First-principles data

| Formula | Case | Theory | Remark | Sn share of the CB edge [%] | Conduction band edge spin splitting (minority minus majority) [eV] |
|---|---|---|---|---|---|
| crystalline InAlP₂ (P-4m2) with 6.8×10²⁰ cm⁻³ of Sn impurities at 6.25% Al-site occupancy | ordered alloy, periodic array of neutral dopants, at the undoped r2SCAN lattice, no spin-orbit coupling | LAK on r²SCAN geometries | not checked against measurements | 3.7 | 0.016 |